DFT results

Calculations on Ni2PdHfGe2 in P4mm with HSE06 (remark: doubtful: it includes the strain energy of another functional's geometry) yield a formation energy of -0.50 eV/atom.